Calculated properties

formula, symmetry, system, functional, remark, result
GaIr7, Fm-3m, "point defect Ir_Ga×, 32-atom cell", DFT (PBEsol), -, DOS within ~0.4 eV of EF 0.823 states/eV per atom
Cs2SeF4Cl2, I4/m, -, MGGAC, doubtful, conduction-band effective mass 2.40 mₑ
(100)-oriented BiMgS2Br surface, C2/m, 6.3 Å film, HSE06 hybrid DFT, -, E_surf 0.36 J/m²
alpha-PbO2, Pbcn, "Co substituting for Pb, 1 in 8", r2SCAN+rVV10, -, substitution energy E_sub 1.30 eV
Zr5Si3N, P6_3/mcm, -, rVV10, -, DOS within ~0.4 eV of EF 0.447 states/eV per atom
LuPdSn, P31m, "neutral Lu interstitial, 27-atom cell, from the pure elements", r2SCAN meta-GGA, doubtful, energy of formation 4.24 eV
Cd4ZnSSe4, R3m, "(11-20) surface, 4.2 Å film", HISS, doubtful: it includes the strain energy of another functional's geometry, E_surf 0.29 J/m²
CeLuGa2O6, R32, -, DFT (PBEsol), -, density 8.185 g cm⁻³; average nearest-neighbor distance 2.025 Å; unit-cell parameter a 5.456 Å; unit-cell parameter c 12.99 Å; average distance between Ce and its 3 nearest neighbours 2.315 Å; average distance between Lu and its 3 nearest neighbours 2.184 Å
Pd2Cr3, I4/mmm, -, DFT (PBEsol), -, formation energy per atom 0.07 eV atom⁻¹
Al3As2Sb, Pm, -, r2SCANh, -, theoretical largest Eg near the Fermi energy 1.708 eV; theoretical gap between the highest occupied and lowest unoccupied levels 1.708 eV
Ga2AlN2P, P63mc, -, HSE06 hybrid DFT, -, DOS within ~0.4 eV of EF 0.027 states/eV per atom; Hill shear modulus 81.08 GPa; Hill-averaged Young's modulus 204.5 GPa; C11 251.3 GPa; C12 88.46 GPa; C13 75.39 GPa
Pt2W, -, "(010) surface slab, about 8 Å thick, with Au for the outermost Pt", HSE06 hybrid DFT, -, E_vac − EF 5.09 eV
Ti4CO, I41md, "(110) surface, 9.9 Å film", r2SCAN meta-GGA, -, E_surf 2.85 J/m²
Ti2ZrMoSe8, C2/m, -, MS1, -, DOS within ~0.4 eV of EF 0.294 states/eV per atom; spin polarization near the Fermi level 51.82 %; largest local magnetic moment (spin contribution) 1.675 μ_B
(110)-oriented Pd2GeSi surface, P4mm, 9.6 Å film, HISS, -, DOS within ~0.2 eV of EF 0.172 states/eV per atom
Al2Ga5As3Sb4, Imm2, -, PBEsol0, -, theoretical largest Eg near the Fermi energy 1.400 eV; theoretical gap between the highest occupied and lowest unoccupied levels 1.400 eV
AlCr3Mn2S8, R-3m, "point defect Al_Mn×, 28-atom cell", PBEsol+DMFT, -, largest screened d-shell local moment in the paramagnetic phase 4.731 μ_B; maximum equal-time d-shell moment 4.761 μ_B
Y4Zn3Sn, R-3m, -, HSE06 hybrid DFT, -, DOS within ~0.4 eV of EF 0.496 states/eV per atom
Ni3Pd2Co3, P3m1, "point defect Fe_Ni (site 2 of 3), 16.7% Fe", MGGAC, -, DOS within ~0.4 eV of EF 0.954 states/eV per atom; spin polarization near the Fermi level -69.55 %; net μ_spin per cell 18.8 μ_B; largest local magnetic moment (spin contribution) 2.976 μ_B
GaRhMg2, P6_3/mmc, -, r2SCAN meta-GGA, -, DOS within ~0.4 eV of EF 0.501 states/eV per atom
(110)-oriented In2AuPd surface, Fm-3m, 7.0 Å film, r2SCAN+rVV10, -, DOS within ~0.2 eV of EF 0.295 states/eV per atom
VTi4C2N3, R3m, "point defect S_N (site 3 of 3), 1 in 12", r2SCAN meta-GGA, -, unit-cell parameter a 3.024 Å; unit-cell parameter c 37.08 Å; mean dopant-site bond length (CN = 6) 2.335 Å; ΔV/V (per-atom volumes) 2.830 %
W2S3Te, R3m, -, PET-MAD-S 1.6+D3(BJ) (machine-learned potential), -, compression modulus 57 GPa
ZrTeSe4, C2/m, "two-dimensional crystal, 1 layer", HSE06+D3, -, cleavage energy Ecl 0.23 J/m²